We ran PBEsol on HfO2: monoclinic HfO2 with 3 H added, in charge state +1, structure a3944b and found that its E_rel (start = 0) is -1.08 eV.
We ran DFT-r2SCAN on Cu: the Cu(111) surface with 1 Cu, 2 O and 1 S added, structure 4197ae and found that its E_rel (start = 0) is -1.48 eV.
We ran PBEsol on structure no. 985333 of silicon in the −1 charge state, with addition of 3 boron and 1 gallium and removal of 3 silicon atom(s) and found that its E_rel (start = 0) is 0.04 eV.
We ran PBEsol on Ru: the Ru(0001) surface with 3 N and 3 H added, and 1 Ru removed, structure 2b33dc and found that its E_rel (start = 0) is -1.08 eV.